Computed values

Compound & Theory & Remark & Result \\
\hline
amorphous Ge37Se63 & r²SCAN with HSE06's shift & a learned potential made the glass; this method failed a lab check: Tauc gap, between like materials & theoretical Tauc band gap 1.34 eV \\
Hf0.54Zr0.32Si0.14O2 glass & r²SCAN with HSE06's shift & a learned potential made the glass & theoretical Tauc band gap 5.25 eV; n at 633 nm 2.045 \\
Si0.57B0.37Ge0.06O1.815 glass & r²SCAN with HSE06's shift & a learned potential made the glass & theoretical Tauc band gap 7.26 eV; n at 633 nm 1.466 \\
amorphous (B2O3)0.37(SiO2)0.438(ZnO)0.192 & r²SCAN with HSE06's shift & a learned potential made the glass & theoretical Tauc band gap 5.99 eV; n at 633 nm 1.518 \\
Sn0.8Ga0.1In0.1Ox glass & r²SCAN with HSE06's shift & a learned potential made the glass & theoretical Tauc band gap 2.22 eV; n at 633 nm 2.062 \\
Ge0.1Sb0.24Se0.66 glass & r²SCAN with HSE06's shift & a learned potential made the glass; this method failed a lab check: Tauc gap, between like materials & theoretical Tauc band gap 1.47 eV \\
Ge0.11Si0.19Sb0.08Te0.62 glass & r²SCAN with HSE06's shift & a learned potential made the glass; this method failed a lab check: Tauc gap, between like materials & theoretical Tauc band gap 0.985 eV \\
amorphous Al62Mg33Si5 oxide & r²SCAN with HSE06's shift & a learned potential made the glass & theoretical Tauc band gap 5.07 eV; n at 633 nm 1.646 \\
amorphous Zr53Al36Ta11 oxide & r²SCAN with HSE06's shift & a learned potential made the glass & theoretical Tauc band gap 5.11 eV; n at 633 nm 2.035 \\
amorphous Al75Ba15Hf10 oxide & r²SCAN with HSE06's shift & a learned potential made the glass & theoretical Tauc band gap 5.91 eV; n at 633 nm 1.716 \\
Hf0.73Nb0.17La0.1O2.035 glass & r²SCAN with HSE06's shift & a learned potential made the glass & theoretical Tauc band gap 4.50 eV; n at 633 nm 2.111 \\
Zr0.64Hf0.16Y0.15Ti0.05O1.925 glass & r²SCAN with HSE06's shift & a learned potential made the glass & theoretical Tauc band gap 4.94 eV; n at 633 nm 2.157 \\
Ta0.57La0.43O2.07 glass & r²SCAN with HSE06's shift & a learned potential made the glass & theoretical Tauc band gap 5.02 eV; n at 633 nm 2.053 \\
Ge0.1Sb0.22Se0.68 glass & r²SCAN with HSE06's shift & a learned potential made the glass; this method failed a lab check: Tauc gap, between like materials & theoretical Tauc band gap 1.46 eV \\
amorphous Si91B9 oxynitride with 30% N & r²SCAN with HSE06's shift & a learned potential made the glass & theoretical Tauc band gap 5.93 eV; n at 633 nm 1.635 \\
Ge0.73Si0.19Te0.08O2 glass & r²SCAN with HSE06's shift & a learned potential made the glass & theoretical Tauc band gap 5.00 eV; n at 633 nm 1.648 \\
Zr0.29Bi0.21Pb0.19Te0.31O1.705 glass & r²SCAN with HSE06's shift & a learned potential made the glass & theoretical Tauc band gap 3.61 eV; n at 633 nm 2.224 \\
aluminum zirconium oxynitride glass (Zr/(Al+Zr) = 0.43, N/(N+O) = 0.2) & r²SCAN with HSE06's shift & a learned potential made the glass & theoretical Tauc band gap 4.05 eV; n at 633 nm 2.061 \\
Si0.61Al0.24Y0.15O1.805 glass & r²SCAN with HSE06's shift & a learned potential made the glass & theoretical Tauc band gap 6.53 eV; n at 633 nm 1.591 \\
Al0.84Nb0.16O1.66 glass & r²SCAN with HSE06's shift & a learned potential made the glass & theoretical Tauc band gap 4.55 eV; n at 633 nm 1.822 \\
Ti0.71Zr0.29O2 glass & r²SCAN with HSE06's shift & a learned potential made the glass & theoretical Tauc band gap 4.12 eV; n at 633 nm 2.332 \\
amorphous Hf63Zr37 oxide & r²SCAN with HSE06's shift & a learned potential made the glass & theoretical Tauc band gap 5.21 eV; n at 633 nm 2.135 \\
amorphous Hf66Si18Sr16 oxynitride with 32% N & r²SCAN with HSE06's shift & a learned potential made the glass & theoretical Tauc band gap 3.71 eV; n at 633 nm 2.149 \\
Ge0.29Te0.31S0.4 glass & r²SCAN with HSE06's shift & a learned potential made the glass; this method failed a lab check: Tauc gap, between like materials & theoretical Tauc band gap 1.08 eV \\